DFT results

cubic SiN2 (Pa-3, #205), Cr incorporated on the Si sublattice (Cr_{Si}); r2SCAN, against HSE06's band edges; energy of the defect's acceptor level (E_VBM = 0): 1.44 eV; distance of the deepest charge transition level from the closer band edge: 2.27 eV
wurtsalt ZnZrN2 (P3m1); r²SCAN; volume per atom: 12.3 Å³/atom
CaAl2Si2-type BaMg2As2; r²SCAN; electronic dielectric permittivity εel (r2SCAN meta-GGA): 7.83
orthorhombic HfTa2B4 (Immm, #71), (015) slab; r²SCAN; work function: 4.53 eV
aluminate sodalite Cd4Al6O12Te; r2SCAN+rVV10, without spin-orbit coupling, over all directions; effective mass of electrons: 0.35 m0
cubic TiGa3 (Pm-3m, #221); r²SCAN; shear modulus: 29 GPa; tensile modulus: 79 GPa
tetragonal Zn4MnTe4Se (I-4, #82); r2SCAN+rVV10; elongation of the Wulff shape: 1.026; flatness of the Wulff construction: 1; area fraction of the dominant facet family in the Wulff shape: 64 %; average surface energy of the equilibrium crystal shape: 0.47 J/m^2; energy of formation of a 5 nm nanocrystal: -0.470 eV/atom; sphericity of the equilibrium crystal shape: 0.91
tetragonal BaRu2Ga2B (P4/mmm, #123); r²SCAN; volume per atom: 18.1 Å³/atom